With DFT-PBEsol, we obtain for GeCr2VSe6 in R3 a net spin moment of 0.73 μ_B/atom.
Calculations on ZrAg2Si2 in #69 with DFT (r2SCAN) yield a mean atomic volume of 17.0 Å^3/atom.
Calculations on LiCrSe2 in #164 with MS0 yield a max. atomic spin moment ms of 2.998 μB.
When SiO2 (phase not stated) is measured, the band gap is 9.0 eV (indirect). With RS-DDH, we obtain for SiO2 (silicon dioxide) in #15 a calculated max. energy gap near EF of 10.11 eV and a calculated energy separation between the highest filled and lowest empty states of 10.11 eV.
Calculations on a neutral H interstitial defect in NbMnAu2 in #123 (32-atom supercell) with DFT-PBEsol yield a largest host-atom relaxation distance of 0.119 angstrom.
With DFT-PBEsol, we obtain for BaSn2Te3 in #2 a lowest optical-branch frequency at the BZ center (negative for an imaginary mode) of -32.82 1/cm.
With DFT-PBEsol, we obtain for a Ta substitutional on Mg in MgB4 (magnesium tetraboride) in #62 (substitution level 1/8) (remark: doubtful: the moment doesn't fit the electron count, so bands are partly filled on this k-mesh) a total spin magnetic moment of the cell of 0.703 μB and a max. atomic spin moment ms of 0.243 μB.
Calculations on Pb substituting for Ge (4-fold site) in BaIrGe3 in I4mm (1 in 15) with SG4 yield a substitutional energy of 0.95 eV.
With DFT (LDA), we obtain for a W substitutional on Al in Co2FeAl in #225 (substitution level 1/8) a density of states within about 0.4 eV of the Fermi energy of 0.815 states/eV per atom, a spin polarisation in the vicinity of the Fermi level of -43.60 %, a total spin magnetic moment of the cell of 39.04 μB and a max. atomic spin moment ms of 2.677 μB.
With MACE-MPA-0 (machine-learned potential), we obtain for ZnIn5As5Sb in Fmm2 (middle pair) an E(pair) − E(isolated defects) of 0.249 eV.
With PBEsol+SOC, we obtain for Hf substituting for Mg in chalcopyrite MgSiAs2 in I-42d (1 in 10) a total spin magnetic moment of the cell of 1.906 μB, a max. atomic spin moment ms of 0.674 μB and a maximum on-site orbital magnetic moment (absolute value) of 0.082 μB.
With PET-OMat-S (machine-learned potential), we obtain for a neutral Sn vacancy in SnGe5 in Pmm2 (24-atom cell, Sn-rich) a ΔEf of 2.20 eV.
Calculations on a neutral vacant O site in AmOCl (americium oxychloride) in #129 (24-atom supercell) with DFT (r2SCAN) yield a total spin magnetic moment of the cell of 50 μB and a max. atomic spin moment ms of 5.563 μB.
Calculations on a neutral Ru antisite on the Mg site in MgRuO4 in #30 (24-atom supercell, elemental reference states) with DFT (r2SCAN) yield a ΔEf of 2.00 eV.
Calculations on Mn7FeB8 in #8 with PBEsol+DMFT yield a calculated band-gap energy of 0.00 eV.
Calculations on the (100) face of GdRuSi in #129 (film 8.3 angstroms in thickness) with DFT-PBEsol yield a work function φ of 3.69 eV.
Calculations on an Au substitutional on Rh in TiTaNbRh in #99 (25% Au doping) with DFT (r2SCAN) yield a cell length a of 3.234 angstrom, a c lattice constant of 6.392 angstrom, an average distance from the dopant site to its 8 nearest neighbors of 2.827 angstrom and a per-atom volume change ΔV/V0 of 1.480 %.
Calculations on the (100) face of CoCu3Al5 in #119 (film 4.0 angstroms in thickness) with hybrid DFT (HSE06) (remark: doubtful) yield a work function φ of 4.51 eV.
Calculations on the (11-20) face of Ba4Rh2AuZn in #187 (film 9.0 angstroms in thickness) with hybrid DFT (HSE06) (remark: doubtful: it includes the strain energy of another functional's geometry) yield a surface energy of 0.43 J/m^2.
Calculations on the (010) surface of TiTe in Pnma (11.0 Å film) with DFT (r2SCAN) yield a surface energy of 0.85 J/m^2.
Calculations on the (001) face of NbIr2 in #141 (film 18.0 angstroms in thickness) with DFT-PBEsol yield a work function φ of 4.96 eV.
Calculations on Ba3PdPt2Mn3Ga3 in #8 with hybrid DFT (HSE06) yield a net spin moment of 1.01 μ_B/atom.
Calculations on Al2BNAs2 in #8 with hybrid DFT (HSE06) yield a cell length a of 11.48 angstrom, a cell parameter along the b axis of 3.475 angstrom, a c lattice constant of 4.979 angstrom, a ρ of 4.191 g/cm³, a mean nearest-neighbour distance of 1.881 angstrom and a nearest-neighbor distance averaged over As atoms of 2.143 angstrom.
Calculations on the (11-20) face of Ba2AuN in #160 (film 6.0 angstroms in thickness) with PBEsol+D3(BJ) (remark: doubtful: it includes the strain energy of another functional's geometry) yield a surface energy of 0.91 J/m^2.